Calculated properties

LAK with a full core hole on r2SCAN geometries run on amorphous InGaZnO₄ cooled from the melt at 270 K/ps, O atom (neighbours Zn at 1.91 Å (which has 4 O), Zn at 1.95 Å (3 O), Zn at 2.05 Å (4 O), In at 2.23 Å (5 O); 2.68 Å from the defect) at an O vacancy (charge 0; the missing O was bonded to 2 In, 1 Ga and 1 Zn; nearest metals Ga at 1.6 Å, In at 1.9 Å, Zn at 2.0 Å, In at 2.3 Å and In at 3.6 Å) (remark: such values missed their lab check; a learned potential made the glass) finished: shift of the onset of the O K-edge absorption (relative to the same atom without the defect) = -0.07 eV, shift of the centroid of the O K-edge absorption (relative to the same atom without the defect) = -0.05 eV